Computed values

Ti_Hf-O_i in monoclinic hafnium dioxide (P2_1/c) (charge -1, spin 1/2, about C1 symmetry, nucleus: O with 1 O at 2.03 Å and 3 Hf at 2.08 to 2.22 Å, 2.03 Å from the atom with the most spin) was studied in DFT-HSE06 (remark: this charge is never the stable one), where its isotropic ¹⁷O hyperfine coupling a equals -52.5 MHz, its axial ¹⁷O hyperfine coupling b (A∥ = a + 2b) equals -65.5 MHz, its quadrupole coupling eQVzz/h of ¹⁷O equals -4.21 MHz, its field-gradient asymmetry η equals 0.33, its net spin on the atom (in its Voronoi cell) equals 0.386 electrons and its net s spin on the atom (in its PAW sphere) equals 0.009 electrons.
Within r²SCAN+rVV10, a Mo atom (in Cl3Mo; bonded to 3 Cl, and to 2 O of the surface) of the adsorbed product of the step O-H* + O-MoCl4* → (O)2MoCl3* + HCl (earlier: MoCl5 binds at O-H and loses Cl as HCl) on amorphous SiO2 with 4.1 OH per nm² (coverage 0.69 per nm²) (remark: one small patch, and a learned potential made the glass; the surface is metastable, as it has a lower form; the product may have lower forms) is found to have a shortest bond length Mo-Cl of 2.26 Å, a longest bond length Mo-Cl of 2.35 Å, a shortest bond length Mo-O (to the surface) of 1.78 Å, a longest bond length Mo-O (to the surface) of 1.85 Å and a height above the adsorbate-free surface's top heavy atom of 0.7 Å.